Computed values

compound & symmetry & case & theory & remark & result & expt. \\
\hline
AlInN$_2$ & Cm, monoclinic & - & PET-OMat-S (machine-learned potential) & - & mean atomic volume 13.1 Å^3/atom & - \\
hexagonal lithium iodate & - & $\mathrm{N_{O}}$ defect, 5.56% N & DFT-PBEsol & - & calculated widest DOS gap near the Fermi level E$_F$ 2.114 eV; calculated highest occupied to lowest unoccupied eigenvalue gap 0.439 eV & undoped LiIO3 (P63): band gap 4.37 eV (298 K) \\
L12 Pd$_3$Sn(111) & - & 4.7 Å film & PET-MAD-S 1.6 (machine-learned potential) & - & surface energy σ 1.26 J/m2 & - \\
γ-CuTi-type ZrAg(001) & - & 13.1 Å film & rev-vdW-DF2 & doubtful: it includes the strain energy of another functional's geometry & surface energy σ 2.52 J/m2 & - \\